Calculated properties

We ran M06-SX on BaPdSi2 (space group R-3m, no. 166) and found that its computed band gap is 0.00 eV.
We ran DSH on MgCd3S2Se2 (space group R3m, no. 160) (-1% (0001) biaxial strain) and found that its computed band gap is 1.16 eV.
We ran PBEsol on ScInO3 (space group R-3) and found that its computed band gap is 3.23 eV.
When SrOBr (space group C2/m, no. 12) (at 1.5 GPa) is calculated with MS2, the computed band gap is 3.31 eV.
When CaN2Cl2 (space group C2/m) (+2.4% biaxial strain in the (001) plane, other dimensions held) is calculated with GW (G₀W₀@PBEsol), the computed band gap is 9.32 eV.
When Cd2ZnS3 (space group P3m1, no. 156) is calculated with HISS+SOC, the computed band gap is 2.74 eV.
When GeSiCSn (space group P3m1, no. 156) (at 15 GPa) is calculated with PBEsol+SOC, the computed band gap is 0.00 eV.
We ran HSE06 on Ga5Sc3N8 (space group P3m1, no. 156) (same cell size and shape as Ga5Al3N8) and found that its computed band gap is 4.02 eV.
When CuAgZnSiSe4 (space group I-4, no. 82) is calculated with PBEsol, the computed band gap is 0.26 eV.
We ran B3PW91 on La4O4TeS (space group Cmmm, no. 65) (+0.8% (100) biaxial strain) and found that its computed band gap is 3.67 eV.
When GaBP2 (space group P3m1) (+1.6% biaxial strain in the (10-10) plane) is calculated with HSE06, the computed band gap is 0.86 eV.
When Fe6Al3VSi2 (space group Cmmm) is calculated with HSE06, the computed band gap is 0.00 eV.
When Al2Se2Te (space group I4_1md, no. 109) (uniaxial strain ∥ [100]: -4.5%, transverse dimensions constant) is calculated with HSE06, the computed band gap is 3.12 eV.
We ran LDA on Ga3AlAs3N (space group Pmm2, no. 25) (same cell size and shape as Ga3AlP3N) and found that its computed band gap is 0.00 eV.
We ran HSE03 on InAlBP3 (space group Pmn2_1, no. 31) and found that its computed band gap is 1.04 eV.
When CuAuAl2S4 (space group I-4) is calculated with r2SCAN, the computed band gap is 1.70 eV.